Computed values

[HSE06+D3(BJ)//r2SCAN+rVV10] Fe_4 cluster on the clean wurtzite ZnO(101̄0) surface, unreacted with the surface (remark: the same calculation in r2SCAN+rVV10 missed its lab check; the program warned about an electronic state; the flat form isn't level): energy change on going from the flat-lying to the heaped or upright form = 0.64 eV
[PBEsol] 5-atom aluminum nucleus on the surface of monolayer MoTe₂, unreacted with the surface (remark: the same calculation in r2SCAN+rVV10 missed its lab check; the program warned about an electronic state): energy change on going from the flat-lying to the heaped or upright form = -0.17 eV